Relaxed structures from a DFT study of Bi on Si's site next to Pt on Si's site in Si (Fd-3m)

They can include metastable forms, forms that only their symmetry keeps from distorting, and reference structures, such as a clean host or a free molecule. Many lattices were held, and may come from another functional. Learned potentials proposed many of the starting structures, and made any amorphous part.

A supercell with the defect (1 Bi, 1 Pt and 214 Si atoms, charge +1), relaxed in r2SCAN:
216
Lattice="16.3327 0 0 0 0 16.3327 0 -16.3327 0" pbc="T T T"
Si 0.684 -15.651 0.686
Si 11.56 -15.653 0.682
Si 6.138 -15.647 0.691
Si 3.409 -12.929 0.677
Si 8.837 -12.93 0.668
Si 14.287 -12.928 0.678
Si 0.683 -10.204 0.682
Si 6.122 -10.209 0.677
Si 11.56 -10.21 0.67
Si 3.402 -7.488 0.682
Si 8.844 -7.487 0.681
Si 14.285 -7.497 0.691
Si 0.681 -4.771 0.693
Si 6.123 -4.766 0.687
Si 11.561 -4.765 0.692
Si 3.411 -2.043 0.693
Si 8.834 -2.044 0.701
Si 14.286 -2.046 0.689
Si 4.765 -14.29 2.041
Si 10.196 -14.286 2.031
Si 15.653 -14.285 2.036
Si 2.05 -11.567 2.033
Si 7.482 -11.568 2.036
Si 12.925 -11.559 2.028
Si 4.765 -8.846 2.04
Si 10.206 -8.844 2.038
Si 15.657 -8.831 2.025
Si 2.048 -6.124 2.049
Si 7.487 -6.123 2.045
Si 12.926 -6.118 2.05
Si 15.652 -3.402 2.046
Si 2.047 -0.677 2.045
Si 12.926 -0.676 2.04
Si 4.77 -3.403 2.053
Si 10.206 -3.4 2.054
Si 7.486 -0.679 2.059
Si 3.399 -15.645 3.405
Si 8.849 -15.642 3.409
Si 14.285 -15.642 3.392
Si 0.68 -12.918 3.389
Si 6.121 -12.927 3.4
Si 11.551 -12.916 3.379
Si 3.403 -10.206 3.4
Si 8.84 -10.203 3.397
Si 14.28 -10.161 3.356
Si 0.683 -7.488 3.398
Si 6.122 -7.482 3.403
Si 11.56 -7.476 3.404
Si 3.405 -4.761 3.41
Si 8.843 -4.758 3.41
Si 14.294 -4.754 3.415
Si 0.682 -2.038 3.4
Si 6.125 -2.037 3.415
Si 11.571 -2.033 3.41
Si 12.923 -14.262 4.729
Si 15.664 -11.483 4.678
Si 15.651 -0.668 4.75
Si 2.032 -14.28 4.761
Si 7.48 -14.286 4.762
Si 4.761 -11.567 4.761
Si 10.2 -11.561 4.756
Si 2.05 -8.839 4.761
Si 7.482 -8.842 4.762
Si 12.925 -8.834 4.754
Si 4.769 -6.118 4.768
Si 10.205 -6.115 4.769
Si 15.65 -6.135 4.754
Si 2.037 -3.398 4.764
Si 7.491 -3.394 4.775
Si 12.928 -3.384 4.782
Si 4.762 -0.672 4.763
Si 10.215 -0.672 4.768
Si 14.261 -12.787 5.981
Si 0.636 -15.624 6.12
Si 6.123 -15.65 6.127
Si 11.583 -15.616 6.119
Si 3.396 -12.927 6.122
Si 8.839 -12.923 6.117
Si 0.68 -10.194 6.112
Si 6.121 -10.206 6.121
Si 11.551 -10.185 6.11
Si 3.409 -7.483 6.123
Si 8.837 -7.474 6.124
Si 14.287 -7.484 6.123
Si 0.684 -4.786 6.107
Si 6.123 -4.752 6.13
Si 11.571 -4.755 6.134
Si 3.396 -2.03 6.119
Si 8.858 -2.032 6.135
Si 14.314 -2.008 6.144
Si 15.557 -14.12 7.314
Si 4.757 -14.289 7.483
Si 10.2 -14.281 7.475
Si 2.032 -11.566 7.474
Si 7.48 -11.568 7.48
Si 12.923 -11.534 7.457
Si 4.765 -8.847 7.484
Si 10.196 -8.836 7.48
Si 15.653 -8.841 7.479
Si 2.046 -6.13 7.487
Si 7.486 -6.111 7.489
Si 12.927 -6.126 7.488
Si 4.757 -3.392 7.489
Si 10.227 -3.386 7.496
Si 15.644 -3.441 7.462
Si 7.487 -0.675 7.488
Si 2.031 -0.646 7.466
Si 12.953 -0.604 7.501
Pt 14.359 -15.509 8.704
Si 0.812 -2.188 8.743
Si 3.4 -15.654 8.849
Si 8.853 -15.65 8.845
Si 0.636 -12.926 8.818
Si 6.123 -12.933 8.844
Si 11.583 -12.924 8.811
Si 3.399 -10.211 8.84
Si 8.849 -10.214 8.837
Si 14.285 -10.198 8.836
Si 0.684 -7.491 8.845
Si 6.138 -7.497 8.842
Si 11.56 -7.487 8.847
Si 3.434 -4.797 8.847
Si 6.127 -2.04 8.848
Si 8.854 -4.754 8.85
Si 14.292 -4.78 8.859
Si 11.607 -2.011 8.858
Si 12.952 -14.307 10.132
Si 2.031 -14.271 10.173
Si 7.487 -14.294 10.202
Si 4.762 -11.569 10.199
Si 10.215 -11.574 10.199
Si 15.651 -11.555 10.195
Si 2.047 -8.85 10.204
Si 7.486 -8.864 10.207
Si 12.926 -8.846 10.203
Si 4.788 -6.147 10.216
Si 10.181 -6.149 10.208
Si 15.654 -6.142 10.212
Si 2.09 -3.459 10.236
Si 12.881 -3.466 10.217
Si 7.487 -3.402 10.209
Si 4.766 -0.68 10.207
Si 10.211 -0.681 10.209
Bi 15.547 -0.826 10.353
Si 11.606 -15.663 11.538
Si 14.314 -12.95 11.535
Si 6.127 -15.653 11.567
Si 3.396 -12.925 11.557
Si 8.858 -12.941 11.559
Si 0.682 -10.206 11.565
Si 6.125 -10.22 11.565
Si 11.571 -10.216 11.56
Si 3.411 -7.498 11.57
Si 8.834 -7.507 11.572
Si 14.286 -7.495 11.573
Si 0.681 -4.794 11.581
Si 6.134 -4.77 11.573
Si 11.527 -4.808 11.582
Si 3.42 -2.048 11.575
Si 8.847 -2.043 11.57
Si 0.811 -15.549 11.715
Si 14.105 -2.327 11.854
Si 4.757 -14.295 12.919
Si 10.227 -14.302 12.913
Si 2.037 -11.57 12.925
Si 7.491 -11.58 12.921
Si 12.928 -11.587 12.912
Si 4.77 -8.858 12.93
Si 10.206 -8.859 12.927
Si 15.652 -8.852 12.929
Si 2.052 -6.143 12.939
Si 7.487 -6.134 12.935
Si 12.926 -6.14 12.938
Si 4.774 -3.412 12.939
Si 10.196 -3.409 12.936
Si 7.487 -0.682 12.929
Si 15.644 -14.268 12.968
Si 2.09 -0.709 12.986
Si 12.881 -0.69 12.993
Si 15.677 -3.523 13.05
Si 3.434 -15.652 14.324
Si 8.853 -15.656 14.281
Si 14.292 -15.665 14.307
Si 0.684 -12.913 14.313
Si 6.123 -12.936 14.28
Si 11.571 -12.94 14.282
Si 3.405 -10.215 14.288
Si 8.843 -10.216 14.285
Si 14.294 -10.22 14.281
Si 0.681 -7.499 14.298
Si 6.123 -7.492 14.293
Si 11.561 -7.498 14.292
Si 3.406 -4.77 14.297
Si 8.842 -4.772 14.299
Si 0.681 -2.054 14.321
Si 11.527 -2.055 14.335
Si 6.134 -2.046 14.297
Si 14.28 -4.838 14.365
Si 7.486 -14.294 15.639
Si 4.769 -11.574 15.645
Si 10.205 -11.574 15.642
Si 12.926 -8.856 15.646
Si 2.046 -14.292 15.657
Si 12.927 -14.294 15.653
Si 15.65 -11.56 15.662
Si 2.048 -8.854 15.651
Si 7.487 -8.851 15.65
Si 15.66 -6.165 15.692
Si 4.766 -6.13 15.657
Si 10.208 -6.129 15.656
Si 2.052 -3.412 15.67
Si 7.487 -3.408 15.661
Si 12.926 -3.411 15.667
Si 4.788 -0.689 15.674
Si 10.181 -0.681 15.676
Si 15.654 -0.685 15.669
